Calculated properties

compound	space group	case	theory	atomic volume [Å³/atom]
Ga$_{3}$AlIn$_{2}$N$_{6}$	P31m, trigonal	uniaxial [1$\bar{1}$00] strain of +3%	PET-OMat-S+D3(BJ) (machine-learned potential)	12.8
AgCu2Sn	Pmn21	+0.5% biaxial strain in the (001) plane	DFT-PBEsol	15.4
MgCdZnS$_{3}$	P3m1, trigonal	-	PET-OMAD-S (machine-learned potential)	22.1
W3Ag	P2/m	-1% uniaxial strain along [010]	DFT-PBE	16.4
HfTaC2	P4/mmm	-	DFT-r2SCAN	11.7
MnFe2Ni3	Pmmm	+1.5% biaxial strain in the (100) plane	DFT-PBEsol	10.9
Ru2Co3Ni3	P-4m2	-	DFT-PBEsol	11.1
Ba$_{2}$Sb	I4/mmm, tetragonal	-	PW91	43.0
C2Si	P3m1	-3.6% biaxial strain in the (0001) plane	DFT-PBE	8.4
Cu3Au-type AuAg$_{3}$	-	-	DFT-PBEsol	16.7
CaMgTa$_{2}$N$_{4}$	I$\bar{4}$m2, tetragonal	-	DFT-PBE	11.2
CdSnO2	P4mm	at 4.5 GPa	PET-OMat-S+D3(BJ) (machine-learned potential)	15.1
CsGaOS	Pmm2, orthorhombic	-	DFT-PBEsol	22.9
ScSb$_{2}$FeO$_{6}$	R3m, rhombohedral	-	DFT-PBEsol	13.8
Sn$_{2}$GeSi	P$\bar{4}$m2, tetragonal	(001) biaxial strain, ε = +1%	GFN1-xTB (tight binding)	28.1
VWCN	R3m, rhombohedral	uniaxial [0001] strain of +1%	DFT-PBEsol	9.7